corundum-type gallium oxide, titanium interstitial defect | r2SCAN | shortest Ti–O bond length, q = +3 2.01 Å | shortest Ti–O bond length, q = +2 2.01 Å
OH-terminated amorphous HfO2 (6.7 OH nm⁻²), tetrakis(dimethylamido)hafnium adsorbed on a full inhibitor layer of aniline (bound by aniline + OH* → C6H6N* + H2O; 4.2 per nm²), 1.19 nm² cell | transition-state theory on ωB97M-V//r²SCAN+rVV10 (remark: not checked against measurements; one patch of a glass that a learned potential made; with estimated vibrations) | log10 of the rate coefficient for molecular desorption in s⁻¹ at 150 °C 10.6 | log10 of the rate coefficient for molecular desorption in s⁻¹ at 250 °C 12.3
unsupported (001) nanosheet comprising 8 cationic layers of orthorhombic Pca21-Hf0.5Zr0.5O2, polar axis c, Hf and Zr in alternate planes, in-plane lattice relaxed, with areas as cut, bare, faces named by its polarization as cut | r²SCAN+rVV10 (remark: not checked against measurements; the film left that phase as it relaxed, and what it became depends on the search) | surface excess energy per unit area relative to the parent crystal, averaged over both sides 1.371 J/m2 | relative energy ΔE referenced to monoclinic P21/c bulk 322.1 meV per cation | ΔE_vac (P+ surface minus P− surface) 0.01 eV
zinc-blende Si0.5Ge0.5 in F-43m, #216, vanadium interstitial defect, an ordered alloy, net spin 2 μB at charge +1 and 1 μB at charge 0, in a metastable form at charge +1 | HISS (remark: a lower electronic state was found; the spin is unsure) | ΔQ (+1/0) 1.71 amu^½ Å | peak atomic displacement for the +1/0 charge-state pair 0.09 Å
hydrogenated amorphous silicon carbonitride (SiCN:H) with 21% H (modelled as Si46N32C26H28), reaction Si-C + HF → Si-F + H-C of one molecule with one Si-C bond, at one 1.88 Å bond picked as typical, with the attacked Si bonded to 4 C, and the leaving C to 1 H and 3 Si at angles of 92°, 113° and 137° to the bond, at the transition state | r²SCAN+rVV10 (remark: the glass is a bond-switching model; the highest of 2 saddles) | net charge on the attacked Si by Bader partitioning 2.69 e | q_Bader(leaving C) -1.92 e | net atomic charge of the molecule's F from Bader analysis -0.83 e | q_Bader(transferred H) 0.35 e
a-HfO2-coated a-SiO2, Si atom (bonded to 4 O at 1.58 to 1.71 Å; 2.3 Å from the defect's centre; 0.9 Å into the amorphous SiO2 from the interface) at interstitial H (charge +1; 1.7 Å into the amorphous SiO2 from the interface) in a stack | HSE06 ΔSCF (remark: atoms' shifts narrowly missed their lab check; one small model of the interface; the frozen core made Si's shifts 12% too large in test molecules) | XPS binding-energy shift of Si 2p from the same atom's defect-free value 1.09 eV
bare tungsten(110), reaction Mo(NtBu)2(NMe2)2 → Mo(NtBu)(NMe2)2* + NtBu* (Mo(NtBu)2(NMe2)2 = bis(tert-butylimido)bis(dimethylamido)molybdenum) at a full inhibitor layer of butanethiol (bound by BuSH → C4H9* + S* + ½ H2; 2.7 per nm²), 1.48 nm² cell | rev-vdW-DF2//r²SCAN+rVV10 (remark: not checked against measurements; the inhibitors move aside, over an unknown barrier) | energy of the adsorbed products relative to the separated reactants 1.31 eV
an isolated pair of neutral Se and Mo atoms, lowest electronic state found, classical scattering by the repulsive part of the potential, by centre-of-mass energy | scalar-relativistic Hartree-Fock (remark: not checked against measurements) | cross section for momentum transfer at an energy of 100 eV 4.73 Å² | cross section for momentum transfer at an energy of 300 eV 2.92 Å² | cross section for momentum transfer at an energy of 1000 eV 1.53 Å² | cross section for momentum transfer at an energy of 3000 eV 0.817 Å²